Simulation summary

As measured, unstrained NbP (NbP type, room-temperature phase, I41md) has a = 3.325, c = 11.38 Å. As measured, unstrained NbP (tetragonal, I41md) has a density of 6.5 g/cm³ (298 K). r2SCAN gives niobium monophosphide (NbP) [I4_1md] (uniaxial strain ε = -1.6% along [110]) a unit-cell edge length a of 3.310 Å, a c lattice constant of 11.53 Å, a crystal density of 6.512 g/cm^3, a mean nearest-neighbour distance of 2.514 Å, a minimum distance from Nb to its nearest neighbors of 2.514 Å and a longest Nb–X distance (X = first-shell neighbor) of 2.550 Å.
LDA predicts that a sheet of Re2SSe3 has a near-Fermi-level density of states (DOS, window half-width ≈ 0.2 eV) of 0.237 states/eV per atom.
PBEsol gives AgBi2 [I4/mmm] an average volume per atom of 25.8 Å3/atom.
PET-OMAD-S (machine-learned potential) gives ordered Rb0.5K0.5Cl [P4/mmm] (uniaxial strain ε = -2.4% along [001]) an energy relative to the unstrained structure of 2.311 meV atom⁻¹ and a uniaxial stress σ (positive in tension) of -1.123 GPa.
GW (G₀W₀@PBEsol) gives Ga3AlP3Sb [Pmm2] (remark: doubtful: the k-points may have missed a band edge, or a crossing of bands) a calculated Eg of 1.35 eV.
rSCAN gives dibarium silicide (Ba2Si) [Fm-3m] an average volume per atom of 43.1 Å3/atom.
PBE gives Zr3PtS8 [R-3m] (remark: doubtful) an average electronic part of the relative permittivity of 10.09 and a long-wavelength refractive index n∞ averaged over polarisation directions of 3.176.
PET-OMAD-S (machine-learned potential) gives ordered Hf0.4Zr0.6S2 [I4/mmm] an average volume per atom of 19.5 Å3/atom.
PBE gives AgCuAl3 [P3m1] a near-Fermi-level density of states (DOS, window half-width ≈ 0.4 eV) of 0.280 states/eV per atom.
r2SCAN predicts that B3P2As [Cm] has a ΔEf of -0.34 eV/atom.
vdW-DF-C09 predicts that Cu2CdSnO4 [P4mm] has a ΔEf of -0.85 eV/atom.
PBE predicts that wurtzite AlSb [P63mc] (-1.2% biaxial strain in the (0001) plane) has a lowest optical phonon frequency at Γ (imaginary shown as negative) of 46.82 cm-1.